MnNbSi (P-62m) / DFT (r2SCAN) / net magnetization: 0.00 Bohr magnetons per atom
TaSr2P2 (Pmmn) / DFT (r2SCAN) / net magnetization: 0.00 Bohr magnetons per atom
Al20Mo2La (Fd-3m) / DFT (r2SCAN) / net magnetization: 0.00 Bohr magnetons per atom
Zr3CO4 (P42/mmc) / r2SCAN+rVV10 / net magnetization: 0.00 Bohr magnetons per atom
Ca2Ge2O8 (P-1) / DFT (r2SCAN) / net magnetization: 0.03 Bohr magnetons per atom
WInN3 (P1) / DFT (r2SCAN) / net magnetization: 0.00 Bohr magnetons per atom
AlSi3N5 (Pm) / DFT (r2SCAN) / net magnetization: 0.00 Bohr magnetons per atom
VGd2O5 (P21/m) / r2SCAN+U / net magnetization: 0.00 Bohr magnetons per atom
GaFe2Sm6 (Immm) / DFT (r2SCAN) (remark: 4f moments left out) / net magnetization: 0.00 Bohr magnetons per atom
Co2Fe6VO20P3 (P1) / r2SCAN+U / net magnetization: 0.00 Bohr magnetons per atom
TiGa2Sn2 (C2/m) / DFT (r2SCAN) / net magnetization: 0.00 Bohr magnetons per atom
Hg4LiSbTe3 (P-43m) / r2SCAN+rVV10 / net magnetization: 0.00 Bohr magnetons per atom
InZn2N (P3) / DFT (r2SCAN) / net magnetization: 0.00 Bohr magnetons per atom
GaScTe2Se (Cmc21) / r2SCAN+rVV10 / net magnetization: 0.00 Bohr magnetons per atom
AlY3Sb4 (R3m) / r2SCAN+rVV10 / net magnetization: 0.00 Bohr magnetons per atom
Sn8Mn16Nb7Ta (I4mm) / DFT (r2SCAN) / net magnetization: 1.37 Bohr magnetons per atom
Au5La3Si2 (P3m1) / DFT (r2SCAN) / net magnetization: 0.00 Bohr magnetons per atom
MoV2Sr3Ge3 (P21/m) / DFT (r2SCAN) / net magnetization: 0.00 Bohr magnetons per atom
AuNiTe (C2/m) / DFT (r2SCAN) / net magnetization: 0.00 Bohr magnetons per atom
MoTi3N5 (C2/m) / DFT (r2SCAN) (remark: the magnetic order is undecided) / net magnetization: 0.02 Bohr magnetons per atom
CuHf2Si3 (Pnma) / DFT (r2SCAN) / net magnetization: 0.00 Bohr magnetons per atom
Sn2In2MgSb2 (R-3m) / DFT (r2SCAN) / net magnetization: 0.00 Bohr magnetons per atom
CuNiCoCrH4 (Cm) / DFT (r2SCAN) / net magnetization: 0.00 Bohr magnetons per atom
Hf3Nb5S4 (C2/m) / DFT (r2SCAN) / net magnetization: 0.00 Bohr magnetons per atom
nickel tellurite (R-3) / r2SCAN+U / net magnetization: 0.00 Bohr magnetons per atom
CoNi2Be3 (P63/mmc) / DFT (r2SCAN) / net magnetization: 0.00 Bohr magnetons per atom
AlGe5 (Cmmm) / DFT (r2SCAN) / net magnetization: 0.00 Bohr magnetons per atom
V2SiO6 (Cm) / r2SCAN+U / net magnetization: 0.00 Bohr magnetons per atom
Ni3Zr (Pmmn) / DFT (r2SCAN) / net magnetization: 0.00 Bohr magnetons per atom
Ca2FeN3 (C2/c) / DFT (r2SCAN) / net magnetization: 0.00 Bohr magnetons per atom
IrO7N2 (P312) / r2SCAN+rVV10 (remark: the magnetic order is undecided) / net magnetization: 0.05 Bohr magnetons per atom
ReW2CrBaNa3O12 (P2/c) / r2SCAN+U / net magnetization: 0.00 Bohr magnetons per atom